Calculated properties

| crystal | symmetry | case | functional | atomic volume [A^3/atom] |
|---|---|---|---|---|
| Cu2PtAg | P2/c | +2% (001) biaxial strain | PBEsol | 14.1 |
| GaAuLa | P63/mmc | - | SevenNet-l3i5 (machine-learned potential) | 24.5 |
| FeCoPt6Ni6 | Cm | - | r2SCAN | 13.1 |
| InNiPtMg | F-43m | - | TM | 15.4 |
| Cs6O2ClBr | Cmmm | - | r2SCAN | 37.2 |
| C2H2Cl4 | P21/c | at 1.5 GPa | r2SCAN+D3(BJ) | 16.0 |
| ZrAg3NaSe2S2 | Cmm2 | - | PBEsol | 25.4 |
| CdSn2Pb3Te6 | C2/m | P = 1 GPa | SOGGA11 | 30.9 |